DFT results

When a C atom (in C2H5S; bonded to 2 H, C and S) of reacted EtSH (split into C2H5S (on Al) and H (on O)) on hydroxyl-terminated alpha-Al2O3(1-102) with 4.1 terminal and 4.1 bridging OH groups per square nanometer (coverage 0.82 per nm²) is calculated with r2SCAN on r2SCAN+rVV10 geometries (remark: other products may be lower), the Bader charge of C (ground state) is -0.03 e, the Bader charge of C (with the core hole, counting its charge) is -1.06 e and the adsorbate's gain of Bader electrons with the core hole (which overstates the charge transfer) is 0.16.
We ran r2SCAN on r2SCAN+rVV10 geometries on a C atom (bonded to H, 2 C and Ru; one of 5 alike) of intact adsorbed Ru(EtCp)2 on clean p(2×2)-reconstructed Si0.5Ge0.5(100) surface with asymmetric dimers (coverage 0.82 per nm²) (remark: one random arrangement of the alloy; partly dissociated, with a bond stretched by over 18%) and found that its Bader charge of C (ground state) is -0.15 e, its Bader charge of C (with the core hole, counting its charge) is -1.22 e, its adsorbate's gain of Bader electrons with the core hole (which overstates the charge transfer) is 0.49 and its range of the initial-state C 1s shifts over the like atoms (highest less lowest) is 0.45 eV.
We ran r2SCAN on r2SCAN+rVV10 geometries on a C atom (bonded to 3 H and N; the lower in binding energy of 2 such) of intact adsorbed SiMe3(NMe2) on bare 4H-SiC(11-20) (coverage 0.93 per nm²) (remark: at best metastable, as a reacted form is lower) and found that its Bader charge of C (ground state) is 0.25 e, its Bader charge of C (with the core hole, counting its charge) is -0.83 e and its adsorbate's gain of Bader electrons with the core hole (which overstates the charge transfer) is 0.19.
When a C atom (in CH3; bonded to 3 H, and to Ga of the surface; one of 2 alike) of reacted GaMe3 (split into CH3Ga (on Ga and N) and 2 × CH3 (on Ga)) on bare GaN (10-10) substrate (coverage 1.01 per nm²) is calculated with r2SCAN on r2SCAN+rVV10 geometries (remark: other products may be lower), the Bader charge of C (ground state) is -0.41 e, the Bader charge of C (with the core hole, counting its charge) is -1.24 e and the adsorbate's gain of Bader electrons with the core hole (which overstates the charge transfer) is 0.38.
We ran r2SCAN on r2SCAN+rVV10 geometries on a C atom (in C2H8NSi; bonded to 3 H and C) of the adsorbed product of the step O-SiH2(NEt2)* → O-SiH2(NHEt)* + CH2=CH2 (earlier: SiH2(NEt2)2 binds at O-H and loses NEt2 as HNEt2) on amorphous SiO2 with 4.1 OH groups/nm² (coverage 0.69 per nm²) (remark: one small patch, and a learned potential made the glass; the surface is metastable, as it has a lower form; the product may have lower forms) and found that its Bader charge of C (ground state) is 0.02 e, its Bader charge of C (with the core hole, counting its charge) is -1.12 e and its adsorbate's gain of Bader electrons with the core hole (which overstates the charge transfer) is 0.07.
We ran r2SCAN on r2SCAN+rVV10 geometries on a C atom (bonded to O and Mo, and to O of the surface) of intact adsorbed Mo(CO)6 on hydroxylated wurtzite ZnO(0001) (5.6 bridging OH/nm²) (coverage 0.92 per nm²) (remark: the slab has an unscreened polarization field; a bond of the surface opens; less sure, as electrons probably drifted into a level that the hole pulls down) and found that its Bader charge of C (with the core hole, counting its charge) is 0.40 e and its adsorbate's gain of Bader electrons with the core hole (which overstates the charge transfer) is 0.80.
We ran r2SCAN on r2SCAN+rVV10 geometries on a C atom (in C6H18N3Ti; bonded to 3 H and N; one of 6 alike) of the adsorbed product of the step Ti(NMe2)4 → Ti(NMe2)3* + NMe2* on clean Ir(111) surface (coverage 0.98 per nm²) (remark: the product may have lower forms) and found that its Bader charge of C (ground state) is 0.32 e, its Bader charge of C (with the core hole, counting its charge) is -0.80 e, its adsorbate's gain of Bader electrons with the core hole (which overstates the charge transfer) is 0.61 and its range of the initial-state C 1s shifts over the like atoms (highest less lowest) is 0.58 eV.
When a C atom (in C2HCoO2; bonded to O and Co; one of 2 alike) of the adsorbed product of the step Si-H* + CoCp(CO)2 → Si-Co(CO)2* + CpH on dimerized Si(100) (2×1) with a monolayer of H, one on each dimer atom (coverage 0.85 per nm²) is calculated with r2SCAN on r2SCAN+rVV10 geometries (remark: the product may have lower forms; less sure, as electrons probably drifted into a level that the hole pulls down), the Bader charge of C (with the core hole, counting its charge) is 0.39 e and the adsorbate's gain of Bader electrons with the core hole (which overstates the charge transfer) is 0.58.